| Crystal | Space group | System | Functional | Remark | Result |
|---|---|---|---|---|---|
| Ca4MgIn3 | R-3m | In-site Si (14-fold site), 1 out of 12 | r²SCAN+D3(BJ) | - | DOS near EF (about ±0.4 eV) 0.427 states/eV per atom |
| PtNiF2 (11-20) | R-3m | t_film = 8.4 Å | mBEEF | doubtful: the run may have ended in a false, metastable or unconverged electronic or spin state | DOS near EF (about ±0.2 eV) 0.494 states/eV per atom; spin polarization near the Fermi level 4.77 % |
| YScTa2N4O2 | Cm | - | PBEsol | - | mean atomic volume 11.9 A^3/atom |
| La3IrAu | Cmcm | - | SevenNet-0 (machine-learned potential) | - | lowest optical phonon frequency at Γ (imaginary shown as negative) 24.28 1/cm |
| PtZn8 | I4/mmm | - | PBEsol | - | mean atomic volume 13.8 A^3/atom |
| CdZn6Se3Te4 | Cm | Bi substituting for Te (site 2 of 4), 1 in 12 | r2SCAN | doubtful: the moment doesn't fit the electron count, so bands are partly filled on this k-mesh | net spin magnetic moment per cell 0.556 Bohr magnetons; largest local spin magnetic moment μ_spin 0.121 Bohr magnetons |
| P | Amm2 | neutral P vacancy (site 1 of 4), cell size N_atoms = 24 | LDA | doubtful | net spin magnetic moment per cell 0.021 Bohr magnetons; largest local spin magnetic moment μ_spin 0.002 Bohr magnetons |
| CdSnGeO4 | Pmc2_1 | Ge-site Bi, 1 out of 4 | r2SCAN | doubtful: it includes the strain energy of another functional's geometry | substitution energy E_sub 0.56 eV |
| YRh4B4 | P4_2/nmc | B-site Al, 1 out of 16 | r2SCAN | - | unit cell dimension a 5.357 Å; cell length c 7.455 Å; avg. dopant–NN distance 2.153 Å; volume change per atom 2.308 % |
| NbMnFeAl (110) | F-43m | t_film = 8.3 Å | PBEsol | - | DOS near EF (about ±0.2 eV) 0.872 states/eV per atom; spin polarization near the Fermi level -25.30 %; largest local spin magnetic moment μ_spin 2.714 Bohr magnetons |
| Ga3AlBAs5 | Imm2 | - | PBEsol | - | hole effective mass (harmonic mean over directions) 0.131 m₀; G_VRH 48.02 GPa; E_Hill 119.7 GPa; Poisson's ratio (Hill) 0.247; theoretical Vickers hardness (Hv, empirical model) 7.250 GPa |
| LaPtGaN | P4/nmm | neutral Ga-on-La antisite, cell size N_atoms = 32 | r2SCAN | - | mean radial displacement of the defect's first coordination shell (positive outward) 0.032 Å; largest host-atom relaxation distance 0.207 Å |
| Mg3GaAlN4 | Cc | neutral Ga-on-Al antisite, cell size N_atoms = 36 | GW (G0W0 from r²SCAN) | - | theoretical largest energy gap near the Fermi level 3.471 eV; theoretical HOMO-LUMO gap 3.471 eV |
| BaIrPdO6 | P312 | - | BEEF-vdW | doubtful: it includes the strain energy of another functional's geometry | formation energy -1.13 eV atom⁻¹ |
| Ag6SiSO8 | I4_1/amd | Ag-site Zr (5-fold site), 1 out of 12 | HSE06 | doubtful | theoretical largest energy gap near the Fermi level 0.750 eV |
| Cu3AgZn2Si2S8 | C2 | - | AM05 | doubtful | hole effective mass (harmonic mean over directions) 2.088 m₀ |